Simulation summary

Formula & System & Method & Remark & Result \\
\hline
amorphous indium gallium zinc oxide with an atomic ratio of In:Ga:Zn = 1:4:1 & Ga atom (bonded to 5 O; 3.18 Å from the defect) at interstitial H (charge -1; as H on metal; nearest metals In at 1.9 Å, In at 2.0 Å, Zn at 2.8 Å, In at 2.9 Å and Ga at 3.2 Å) & r2SCAN & such values missed their lab check; a learned potential made the glass; usually not the lowest form at this charge & ⁷¹Ga quadrupole coupling constant (C_Q) 21.1 MHz; asymmetry parameter η of the electric field gradient tensor 0.60 \\
amorphous Ga2O3 & Ga atom (bonded to 5 O; 2.50 Å from the defect) at interstitial H (charge +1; as a hydroxyl; nearest metals Ga at 2.5 Å, Ga at 2.6 Å, Ga at 2.6 Å, Ga at 3.2 Å and Ga at 3.3 Å) & LAK on r²SCAN geometries & such values missed their lab check; a learned potential made the glass; the sign means little, as η is near 1 & ⁷¹Ga quadrupole coupling constant (C_Q) -10.3 MHz \\
amorphous Ga-Zn oxide (Ga:Zn = 5:1) & Ga atom (bonded to 5 O at 1.88 to 2.01 Å) (the higher in coupling of 2 such), defect-free, quenched sample 1 & LAK on r²SCAN geometries & such values missed their lab check; a learned potential made the glass & ⁷¹Ga quadrupole coupling constant (C_Q) 21.1 MHz \\
amorphous indium gallium zinc oxide with an atomic ratio of In:Ga:Zn = 1:2:1 & Ga atom (bonded to 5 O; 3.90 Å from the defect) at an O vacancy (charge +2; the missing O was bonded to 3 Ga; nearest metals Ga at 2.0 Å, Ga at 2.1 Å, Ga at 2.2 Å, Zn at 2.7 Å and Zn at 3.1 Å) & LAK on r²SCAN geometries & such values missed their lab check; a learned potential made the glass & ⁷¹Ga quadrupole coupling constant (C_Q) 18.2 MHz \\